Calculated properties

Crystal, Space group, System, Method, Remark, Result
HfN, Fm-3m, "randomly placed O atoms on N sites, 12.0 per 100 lattice sites, or 24% of the N sites", PBEsol, -, typical distance from O to the nearest O 3.07 Å; typical distance from O to the nearest N 3.11 Å; typical distance from O to the nearest Hf 2.26 Å; typical distance from N to the nearest N 3.15 Å; typical distance from N to the nearest Hf 2.19 Å; typical distance from Hf to the nearest Hf 3.07 Å
gaseous FeI⁻, -, anion of: iron monoiodide, ωB97M-V//ωB97X-D3(BJ), -, ground-state spin multiplicity 5
a-Al2O3, -, "reaction Al-O + HF → Al-F + H-O of one molecule with one Al-O bond, scission of one 1.68 Å bond chosen for its low-energy product, with 4 O around the attacked aluminum and 2 Al subtending 125° at the leaving oxygen", PBE0-D3(BJ) on r2SCAN+rVV10 geometries, the same calculation in r2SCAN+rVV10 missed its lab check on reaction energies; a learned potential made the glass; other bonds change too; the search is unsure in glasses with a metal; the molecule falls apart with no barrier; the attacked bond doesn't fully break, "reaction energy (from the free gas and the empty glass, negative if favourable) -1.41 eV"
bare TiN(100) slab, -, "tricarbonyl(trimethylenemethane)ruthenium adsorbed on a full inhibitor layer of hexanethiol (bound by HexSH → C6H13S* + ½ H2; 5.6 per nm²), less one molecule per cell,, in-plane cell area 1.78 nm²", optB88-vdW//r2SCAN+rVV10, not checked against measurements; its electronic state is in doubt, molecular adsorption energy (negative if bound) -0.76 eV
the aqueous cleavage of the Al-O bond of Al(OH)2(H2O)-OAl(OH)2(H2O) (a cluster model of Al2O3) by H2O2 (keeping its O-O bond), -, "3 further explicit waters, etchant at 1 mol/L, a path on which the metal first binds the new group", PBE0-D3(BJ)/SMD//B3LYP-D4, "this method missed its lab check; the change with temperature is unreliable; the metal has fewer neighbors than in many solids, so may react far more easily than its film; the metal may hold too few waters; ωB97M-V's barriers on metals are below measured ones; forms with a further bridge, which can be much lower, were left out", "log10 of the Eyring rate per bond in s⁻¹ (80 °C, 1 mol/L of etchant) 4.4"
clean Si0.25Ge0.75(001)-2×1, -, "band of the Ge-H stretch of GeH3 bonded to Si (one mode per cell) at the reacting site after the step GeH4(g) → GeH3* + H* (at the two atoms of one dimer (bare Si and bare Si)), 2.5 nm² per periodic cell", PBEsol, the product may have lower forms, mean length of the stretching bonds 1.537 Å
cubic BAs, F-43m, interstitial Cr, HSE06, a lower state may be missing; less sure for a partly filled d or f shell; this method missed its lab check, transition level above valence band (+1/0) 1.06 eV; transition level below conduction band (+1/0) 0.77 eV
the gas-phase reaction GaBr3(NH3) → GaBr3 + NH3, -, -, PBE0-D3(BJ), -, Ga-N distance to the leaving ligand in the reactant 2.066 Å; total Wiberg-Mayer bond order to the leaving ligand 0.44; relaxed force constant of the bond that breaks 119 N/m; Bader charge on the leaving ligand in the reactant 0.16 e; electronic dissociation energy to unrelaxed fragments 153 kJ/mol
F_i in a-In-Zn-O (In:Zn = 5:1), -, "site of a twofold-coordinated fluoride anion at charge -1, F–Zn and F–In distances of 1.94 and 2.15 Å respectively, Fermi energy at the conduction band edge, with respect to ½F2", DD-PBE0, a learned potential made the glass; not checked against measurements; one site in one model, formation energy (charge -1) -3.08 eV
ferroelectric orthorhombic HfO2, -, "Cr interstitial migration, path: the lowest for long-range travel along one line, charge +3", HSE06, the supercell may bias an open shell's anisotropy; not checked against measurements, slope of the migration barrier with tensile biaxial strain in the (001) plane 98 meV/%; slope of the migration barrier with tensile strain under uniaxial stress along [100] 83 meV/%
Cu self-diffusion along the coincidence interface of Cu(111) with bcc Ta(110), -, "14:10 coincidence cell, rotation angle 10.2°, Ta strained by 3.1% and -2.7%", r²SCAN, this method missed its lab check; an idealized interface, migration barrier of the Cu vacancy (along [-101]) 0.70 eV; migration barrier of the Cu vacancy (along [1-21]) 0.70 eV; migration barrier of the Cu self-interstitial (along [-101]) 0.62 eV; migration barrier of the Cu self-interstitial (along [1-21]) 0.62 eV
TMS-functionalized α-cristobalite SiO2(101) with 2.4 O-TMS and 2.4 OH per nm², -, "C atom (bonded to 3 H and C; one of 2 alike) of intact adsorbed AlMe2(OiPr), adsorbate coverage of 0.61 per nm²", HSE06 ΔSCF on r2SCAN+rVV10 geometries, not checked against measurements; one of several forms of this termination, core-level C 1s binding-energy shift (relative to C bonded to 3 H and C in gaseous AlMe2(OiPr)) -1.33 eV
Ga–As bond cleavage in Ga(OH)2(H2O)-AsH2 (a cluster model of GaAs) by OH⁻ in aqueous solution, -, "1 M etchant, +4 explicit H2O, hydrolytic cleavage", r2SCAN-D4/SMD//B3LYP-D4, "this method missed its lab check; the change with temperature is unreliable; rough, as its top isn't a saddle; the metal has fewer neighbors than in many solids, so may react far more easily than its film; the metal may hold too few waters; ωB97M-V's barriers on metals are below measured ones", "log10 of the Eyring rate per bond in s⁻¹ (80 °C, 1 mol/L of etchant) 1.0"
SnS-type GeS monolayer, -, "at +4% strain along the armchair axis with the other axis held, in a form with the polar displacement turned along the zigzag axis, on the polar form's lattice", PBEsol, not checked against measurements, energy relative to the polar form 198.01 meV per 4-atom cell
"near-interface O vacancy with 2 N substituted for 2 O beside it, for amorphous HfO2 on amorphous In2O3", -, 0.0 angstroms inside the HfO2 (amorphous) from interface 1, HISS, one site in one model; shallow levels aren't counted; the defect moves or rebonds away from this site; includes a wider rearrangement of the stack, stable charge with the Fermi level at the VBM of amorphous In2O3 4 e; stable charge with the Fermi level at the CBM of amorphous In2O3 3 e
amorphous HfO2 on amorphous InGa3Zn2O8, -, Hf atom (bonded to 6 O at 2.03 to 2.25 Å; 1.1 Å into the amorphous HfO2 from the interface) in a stack, r2SCAN ΔSCF on HSE06 geometries, atoms' shifts narrowly missed their lab check; one small model of the interface; the frozen core made Hf's shifts 21% too large in test molecules, core-level Hf 4f binding-energy shift (relative to the mean line inside the amorphous HfO2) 0.19 eV
zinc-blende SiGe, F-43m, "pair made of a Ge monovacancy and substitutional Sb on the Si site, chemically ordered alloy, total spin moment of 1 μ_B in the 0 charge state and 0 μ_B in the -1 charge state", r²SCAN, the same atoms are lower as another defect; may be a broken-symmetry spin state; it has rearranged away from the named sites; this method missed its lab check, transition level above valence band (0/-1) 0.47 eV; transition level below conduction band (0/-1) 0.30 eV
the gas-phase dissociative ionization e⁻ + Hf(SH) → Hf + SH⁺ + 2 e⁻, -, -, B2GP-PLYP-D3(BJ)//ωB97X-D3(BJ), not checked against measurements; spin-contaminated; an atom's spin-orbit lowering may be too small; the neutral has a lower form, thermochemical threshold energy at 0 K 14.09 eV
hexagonal La2O3, -, "substitutional Sb on the La site, μ_i = μ_i(pure element) for every species", HSE06, a hybrid suits this metal reservoir poorly; not checked against measurements, formation energy with Fermi level in mid gap 5.92 eV; most stable charge with Fermi level in mid gap 0.00 e; formation energy with Fermi level at valence band top (charge +2) 1.03 eV; formation energy with Fermi level at valence band top (charge 0) 5.92 eV
the gas-phase dissociation SiFCl2 → SiFCl + Cl, -, -, ωB97M-V//ωB97X-D3(BJ), not checked against measurements, bond dissociation energy at 0 K 2.60 eV
HfCp2Cl2 adsorbed on bare β-Mo2N(001), -, "non-dissociative adsorption, θ = 0.69 nm⁻²", r2SCAN+rVV10, "the surface is metastable, as it has a lower form; at best metastable, as a reacted form is lower in r2SCAN+rVV10", net Bader charge on the adsorbate -0.57 e; work function change on adsorption -0.72 eV
clean β-Si3N4(0001) slab, -, "surface Si atom (bonded to 3 N, and to C of the adsorbate; 0.2 Å below the adsorbate-free surface's top heavy atom; one of 3 alike) beside reacted GaMe3 (split into Ga (on N) and 3 × CH3 (on Si)), adsorbate coverage of 0.67 per nm²", HSE06 ΔSCF on r2SCAN+rVV10 geometries, "its lab check passed, but had no case like this; the surface is metastable, as it has a lower form; other products may be lower", "core-level Si 2p3/2 binding energy (from the vacuum level of the adsorbate-free surface, calibrated to one measured line) 107.01 eV; core-level Si 2p3/2 binding-energy shift (relative to the substrate's own line) 0.20 eV"
amorphous Ga2O3, -, "O atom (bonded to 3 Ga; 3.32 Å from the defect) at interstitial H (charge -1; as a hydroxyl; nearest metals Ga at 2.4 Å, Ga at 2.7 Å, Ga at 3.6 Å, Ga at 3.7 Å and Ga at 3.7 Å)", r²SCAN, "not checked against measurements; a learned potential made the glass; metals trap two of the electrons, and in HSE06 such forms are almost never as stable as charge +1; without the cell's charged background, about 0.2 eV higher per unit of positive charge; with the core hole its sign may differ", initial-state O 1s binding-energy shift (relative to its element's mean in the defect-free film) -0.17 eV; initial-state O 1s binding-energy shift (relative to the same atom without the defect) -0.13 eV
bixbyite In2O3, -, "substitutional La on the In site, indium site of C2 point symmetry, uncharged, [defect] = 1 × 10²⁶ m⁻³", PBEsol (partly with r2SCAN force constants) + T-matrix and Boltzmann transport, the same calculation in r2SCAN missed its lab check, reduction of the lattice thermal conductivity at 300 K 11 %; added thermal resistivity at 300 K 9.9 m K/kW